Computed values

At the r²SCAN+rVV10 level, one N2 molecule in As2Se3 in the amorphous state (at rest in the lowest-energy site of one cell, centered 2.8 Å from the nearest atom of the pristine glass, shortest contact N–As 3.12 Å) (remark: a learned potential made the glass) shows an atoms-in-molecules (AIM) net molecular charge of -0.07 e, a separation of the bonded atoms in the molecule of 1.114 Å, a maximum displacement magnitude among the glass matrix atoms of 1.42 Å and a host strain energy of 0.11 eV.